Computed values

Q³ α-cristobalite SiO2(101) surface (4.9 SiOH nm⁻²), band of the O-H stretch of hydrogen-bonded OH bonded to Si (one mode per cell) at the reacting site before the step Y-O-H* + HfCl4 → Y-O-HfCl3* + HCl (earlier: YCp3 binds at O-H and loses Cp as CpH, then H2O replaces the grafted group's Cp with OH, releasing CpH (twice)), cell area 1.6 nm²; rev-vdW-DF2 (remark: such values missed their lab check in r2SCAN+rVV10; one OH had gained or lost an atom beforehand, which the equation doesn't show); harmonic frequency 3490 cm-1